## Cr1 O4 W1 (P-421m, No. 113), neutral Vac_W center, pure-element reservoirs, 24-atom supercell
r2SCAN results
remark: doubtful: it includes the strain energy of another functional's geometry
E_f: 4.80 eV

## Ge1 Pd4 Pt2 Si2 (110) surface (Amm2, No. 38), film 5.2 angstroms in thickness
PBE results
γ_surf: 1.32 J/m^2

## β-molybdenum ditelluride, 2D sheet, thickness 1 layer
PET-OMAD-S (machine-learned potential) results
remark: doubtful: it includes the strain energy of another functional's geometry
heat of formation: -0.21 eV per atom

## C1 N4 Si2 (100) surface (Aea2, No. 41), film 13.8 angstroms in thickness
optB88-vdW results
E_vac − E_CBM: 3.06 eV

## ordered TiSi0.5Ge0.5 (Pmmm, No. 47), neutral Vac_Si center, pure-element reservoirs, 32-atom supercell
PET-MAD-S 1.6 (machine-learned potential) results
E_f: 1.34 eV

## Al4 B1 In1 N6 (Cm, No. 8)
r2SCAN results
remark: doubtful: it includes the strain energy of another functional's geometry
energy of mixing ΔE_mix (reference states: InAl5N6 and InB5N6, both in space group Cm): 108.3 meV atom⁻¹

## rhodium metal (Fm-3m, No. 225), Fe_Rh center, dopant: Fe, 3.7%
r2SCAN results
lattice parameter a: 3.801 Å
average distance from the dopant site to its 12 nearest neighbors: 2.668 Å
volumetric strain based on volume per atom: -0.277 %

## SnSiO4 (Cmmm), N substituting for O (4-fold site), 1 in 16
PBEsol results
remark: doubtful
maximum spin magnetic moment on a single atom: 0.574 μ_B

## Sb4SSeTe4 (Pm), sheet, 1 layer
HSE06@PBE results
computed band-gap energy: 1.20 eV

## MgHgS2 (R3m), neutral S vacancy (next to 3 Hg and 1 Mg), 28-atom cell
HSEsol results
computed largest gap near E_F: 1.907 eV
computed energy gap between occupied and unoccupied states: 1.907 eV

## Si3C (Imm2)
r2SCAN results
lattice parameter a: 3.398 Å
b: 11.55 Å
lattice parameter c: 6.056 Å
ρ_calc: 2.692 g/cm^3
average nearest-neighbour interatomic distance: 1.930 Å
shortest interatomic distance: 1.906 Å

## Cl3 Cr2 F3, 2D sheet
PBE+U results
remark: doubtful
E_vac − E_CBM: 5.38 eV